At the DFT (LDA) level, a Sb(Sn) center (site 2 of 2) in PtSn₂S₃Se₃ [P3m1] (site fraction 1/8) (remark: doubtful: the moment doesn't fit the electron count, so bands are partly filled on this k-mesh) shows a net spin moment of the cell of 0.550 μB and a largest spin moment on one atom of 0.063 μB. According to PET-OMat-S (machine-learned potential), Rh₂ZrSc [Fm3̄m] has an energy of formation of -0.89 eV per atom.